Sc3CoIn3Ge2 [No. 189] by DFT-HSE06 (remark: doubtful: it includes the strain energy of another functional's geometry) → formation enthalpy -0.5 eV/atom
BaLaZn2Si2 [P-3m1] by DFT-PBEsol → average DOS within approximately ±0.4 eV of the Fermi level 0.531 states/eV per atom
BaNi4O8 [No. 166], Be_{O} center (site 1 of 2), site fraction 1/16 by DFT-r2SCAN → average DOS within approximately ±0.4 eV of the Fermi level 0.205 states/eV per atom, spin polarisation in the vicinity of the Fermi level 43.64 %, net spin magnetisation per cell 6.617 μ_B, largest atomic spin magnetic moment 1.640 μ_B
Tl2WCl4Br2 [C2/m], neutral Br vacancy, 36-atom cell, from the pure elements by r²SCAN+SOC (remark: doubtful: it includes the strain energy of another functional's geometry) → formation enthalpy 2.8 eV
InGa6N7 [R3], neutral Ga vacancy (site 2 of 2), 28-atom cell by DFT-PBEsol → net spin magnetisation per cell 3 μ_B, largest atomic spin magnetic moment 0.449 μ_B
cubic K2GeF6(111) surface, d_slab = 14.2 Å by DFT-r2SCAN → surface energy per unit area 0.1 J m-2
Ti5Mn4Co [No. 123], neutral V_{Ti} center (site 2 of 3), simulation box of 40 atoms by DFT-PBEsol → average DOS within approximately ±0.4 eV of the Fermi level 0.988 states/eV per atom, spin polarisation in the vicinity of the Fermi level -32.64 %, net spin magnetisation per cell 12.14 μ_B, largest atomic spin magnetic moment 1.616 μ_B
KHSe3 [No. 2] by DFT-HSE06 → calculated minimum vertical band gap 1.716 eV
Mg2Pb2Se3Te [No. 1], neutral V_{Pb} center (next to 4 Se and 2 Te), 32-atom cell, chemical potentials of the pure elements by DFT-PBEsol → formation enthalpy 1.8 eV
ScB4(100) surface [No. 127], d_slab = 6.9 Å by DFT-PBEsol → average DOS within approximately ±0.2 eV of the Fermi level 0.175 states/eV per atom
CdHg2S3(010) surface [No. 9], d_slab = 6.2 Å by PBEsol+D3(BJ) → ionization energy 5.6 eV
Mn3Co4Pt [No. 115], Fe_{Co} center (site 2 of 3), site fraction 1/16 by DFT-r2SCAN (remark: doubtful) → largest atomic spin magnetic moment 3.956 μ_B
MgZn2S2Se [No. 8], Ag_{Mg} center, site fraction 1/6 by DFT-HSE06 (remark: doubtful: a hybrid seldom loses a moment, so this one has probably kept a false state from its start) → calculated maximum bandgap in the neighbourhood of the Fermi energy 2.920 eV, calculated energy gap between occupied and unoccupied states 0.000 eV, net spin magnetisation per cell 0.000 μ_B, largest atomic spin magnetic moment 0.000 μ_B
ordered Sn0.625Ge0.375O [No. 25] by DFT-PBEsol → calculated maximum bandgap in the neighbourhood of the Fermi energy 0.203 eV, calculated energy gap between occupied and unoccupied states 0.203 eV
Y4IrIn [No. 216] by mBEEF → average DOS within approximately ±0.4 eV of the Fermi level 0.802 states/eV per atom
Sc2Se3 [C2/c], Pb substituting for Sc (site 1 of 2), 1 in 12 by r²SCAN+rVV10 (remark: doubtful: it includes the strain energy of another functional's geometry) → ΔE_sub 4.8 eV